First-principles data

Calculations on Dy₂CdO₂B₂H₈Br₂ (P3̄, no. 147) with r2SCAN+rVV10 yield a formation enthalpy of -1.18 eV/atom.
Calculations on Cs₆As₂Se₇ (P2₁/m, no. 11) with HSE06+D3 yield a formation enthalpy of -1.01 eV/atom.
With HSE06, we obtain for Rh₂BeO₄ (Pnma, no. 62) a formation enthalpy of -1.50 eV/atom.
With r2SCAN, we obtain for CaTh(PO4)2 (Pnma) a formation enthalpy of -3.20 eV/atom.
With r2SCAN+rVV10, we obtain for ZnAl2Te4 (I-4) a formation enthalpy of -0.55 eV/atom.
Calculations on AlZn₂V (P4/mmm, no. 123) with r2SCAN yield a formation enthalpy of -0.20 eV/atom.
Calculations on Y16Ni15ThO56 (R-3m) with r2SCAN+U yield a formation enthalpy of -2.30 eV/atom.
With r2SCAN, we obtain for CuBaGe (C2/m, no. 12) a formation enthalpy of -0.45 eV/atom.
With r2SCAN, we obtain for Sn₃Fe (Cmce, no. 64) a formation enthalpy of 0.16 eV/atom.
With r2SCAN, we obtain for Ba₂GeN₂ (P4₂/mbc, no. 135) a formation enthalpy of -0.70 eV/atom.
Calculations on rocksalt strontium sulfide (Fm3̄m, no. 225) with r2SCAN+rVV10 yield a formation enthalpy of -2.49 eV/atom. As measured, it has a formation enthalpy of -473 kJ/mol (298 K).
Calculations on Nb8W5Ir3 (Pmmm) with r2SCAN yield a formation enthalpy of -0.28 eV/atom.
Calculations on Li₃NaO₂ (Ia3̄, no. 206) with r2SCAN yield a formation enthalpy of -1.75 eV/atom.
With r2SCAN+rVV10, we obtain for Cs₃OPF₆ (P4/mbm, no. 127) a formation enthalpy of -2.56 eV/atom.
With r2SCAN, we obtain for Sr6Mg20In3 (R-3m) a formation enthalpy of -0.17 eV/atom.
With r2SCAN, we obtain for Sn₆HgAs₂ (Fd3̄m, no. 227) a formation enthalpy of 0.03 eV/atom.
With r2SCAN, we obtain for Y₃N₂F₃ (R3̄m, no. 166) a formation enthalpy of -3.06 eV/atom.
With r2SCAN, we obtain for Y3Zn (Pnma) a formation enthalpy of -0.16 eV/atom.
With r2SCAN+rVV10, we obtain for MgVS2 (R-3m) a formation enthalpy of -1.45 eV/atom.
With r2SCAN, we obtain for MoTi₄B₂HTe (I4/mcm, no. 140) a formation enthalpy of -0.71 eV/atom.
With r2SCAN, we obtain for bismuth stannate (Cc, no. 9) a formation enthalpy of -1.63 eV/atom.
Calculations on TlBa₆Sr₆O₂₆ (P1̄, no. 2) with r2SCAN yield a formation enthalpy of -1.92 eV/atom.
Calculations on copper(I) perrhenate (Pnma, no. 62) with r2SCAN+U+rVV10 yield a formation enthalpy of -1.48 eV/atom.
Calculations on Ta₂ZnO₄ (P6₃/mmc, no. 194) with r2SCAN yield a formation enthalpy of -2.25 eV/atom.